amorphous In-Ga oxide (In:Ga = 1:5), Ga atom (bonded to 4 O; to 5 O without the defect; 2.87 Å from the defect) at interstitial H (charge -1; as a hydroxyl; nearest metals Ga at 2.3 Å, Ga at 2.5 Å, Ga at 2.6 Å, Ga at 2.7 Å and Ga at 2.9 Å); DFT (r2SCAN) (remark: not checked against measurements; a learned potential made the glass; metals trap two of the electrons, and in HSE06 such forms are almost never as stable as charge +1; includes a lasting rearrangement of the glass; without the cell's charged background, about 0.2 eV higher per unit of positive charge; with the core hole its sign may differ); Ga 1s binding energy shift without final-state effects, relative to the Ga average in the defect-free film 0.03 eV; initial-state ΔBE(Ga 1s) vs. the same atom without the defect -0.16 eV
Hf diffusion along the (10-11)[1-210] symmetric tilt grain boundary in hcp Ru; DFT (PBEsol) (remark: the same calculation in r2SCAN missed its lab check); excess energy of Hf on a substitutional site over the most favorable Hf configuration there 0.00 eV; energy of the Hf_Ru–V_Ru pair relative to the most stable Hf state there 1.83 eV
reaction RhCl(CO)* → RhCl* + CO* on Si-terminated MnP-type RhSi(011) (b < a < c) with 15.2 Si per nm² preadsorbed, 1.58 nm² cell; RPBE//rev-vdW-DF2 (remark: an adsorbed state may be short-lived; the barrier may be too high, as the path starts above the reactants' lowest state); reaction barrier measured from the adsorbed reactant 1.22 eV
the reaction Ti(N(CH3)2)2Cl2* → Ti(N(CH3)2)2Cl* + Cl* on Al-terminated γ-TiAl(110) precovered with 7.3 CH3 per nm², 1.37 nm² cell; harmonic transition-state theory on r2SCAN+rVV10//rev-vdW-DF2 (remark: the same calculation in rev-vdW-DF2 missed its lab check on clean surfaces' barriers; the barrier may be far too high, as the path may not begin at the reactant's lowest pose; the surface itself rearranges; counts from the reactant's rearranged layer; any barrier to entering the layer is left out; the slab's lower magnetic state isn't used; may be too fast, as any rise to the separated fragments isn't counted); log10(s_r) at 300 °C, with s_r the reactive sticking coefficient without blocking by the layer -6.8
h-boron nitride in P63/mmc, vacancy-magnesium pair (V_N–Mg_B), at the measured lattice, charge -1, spin 1/2, about Cs symmetry, nucleus: B with 3 N at 1.43 Å, 2.42 Å from the atom with the most spin; DD-PBE0 on HSE06 geometries; a_iso(¹¹B) 3.90 MHz; b(¹¹B) (A∥ = a + 2b) 3.07 MHz; ¹¹B quadrupolar coupling constant C_Q 3.62 MHz; net spin within the atom's Voronoi cell 0.044 electrons
hexagonal lanthanum oxide, silicon-nitrogen pair (Si_La–N_O), charge -1, spin 1/2, on the O site with 4 La at a mean 2.39 Å, about C1 symmetry, nucleus: Si with 3 O at 1.67 to 1.71 Å, 1 N at 1.70 Å and 1 La at 3.16 Å, part of the defect, 3.92 Å from the atom with the most spin; hybrid DFT (HSE06) (remark: this charge is never the stable one; the cell is far too small for this state; the isotropic part lacks core polarization); ²⁹Si isotropic hyperfine coupling constant -15.4 MHz; anisotropic ²⁹Si hyperfine constant b (A∥ = a + 2b) -0.43 MHz
gaseous Mo(CO)2, name: dicarbonylmolybdenum; G0W0@ωB97X-D3(BJ)//ωB97X-D3(BJ) (remark: not checked against measurements; a ground state's spin is unsure); electron binding energy of occupied level 7, numbered downward from the highest with degenerate levels taken together 14.4 eV; electron binding energy of occupied level 8, numbered downward from the highest with degenerate levels taken together 14.7 eV; electron binding energy of occupied level 9, numbered downward from the highest with degenerate levels taken together 15.2 eV; electron binding energy of occupied level 10, numbered downward from the highest with degenerate levels taken together 17.5 eV; electron binding energy of occupied level 11, numbered downward from the highest with degenerate levels taken together 18.0 eV; electron binding energy of occupied level 12, numbered downward from the highest with degenerate levels taken together 33.2 eV
bixbyite yttrium oxide, vacancy-aluminum pair (V_O–Al_Y), charge -2, C1 symmetry, local vibrational mode: the 2nd highest of 2, mainly a stretch of O-Al; HSE06 at r2SCAN's lattice (remark: its lab check passed, but had no case like this; may lie within the host's longitudinal optical band); vibrational frequency in the harmonic approximation 633 cm^-1
non-crystalline In-Ga oxide of metal composition In:Ga = 2:1, O atom (neighbours Ga at 1.93 Å (which has 5 O), In at 2.12 Å (6 O), In at 2.23 Å (6 O), In at 2.26 Å (6 O)), defect-free, quenched sample 3; HSE06 ΔSCF on r2SCAN geometries (remark: not checked against measurements; a learned potential made the glass); O 1s XPS binding energy shift vs. the mean over O atoms in the defect-free film 0.11 eV
beta-Ga2O3 in C2/m, Ca on Ga's site next to In on Ga's site, charge 0, spin 1/2, on the Ga site with 6 O at a mean 2.00 Å and the Ga site with 6 O at a mean 2.00 Å, about C1 symmetry, nucleus: O with 2 Ga at 1.90 to 2.06 Å and 1 Ca at 2.32 Å, with the most spin; r2SCAN on HSE06 geometries (remark: in a test radical the isotropic part was over 25% off the all-electron value); ¹⁷O hyperfine coupling (A_xx + A_yy + A_zz)/3 -91.0 MHz; anisotropic ¹⁷O hyperfine coupling constant b (A∥ = a + 2b) -107 MHz
isolated W atom on Mo(110) with a (2×1) O superstructure (1/2 ML, triply coordinated hollow sites), including any reaction with the surface; RPBE (remark: the same calculation in r2SCAN+rVV10 missed its lab check; it reacts with the surface, and a lower structure may well be missing); −E_ads, relative to the free atom (positive for stable adsorption) 5.44 eV
amorphous Si3N4 with 4.3 NH2 and 4.3 NH per nm², reaction NH2* + H2S → SH* + NH3 (surface group's replacement), 1.16 nm² cell; r2SCAN+rVV10 (remark: not checked against measurements; its edge-sharing tetrahedra may be unusually reactive; one patch of a glass that a learned potential made; the by-product is still bonded); reaction energy ΔE from non-interacting reactants to adsorbed products, desorption not included 0.24 eV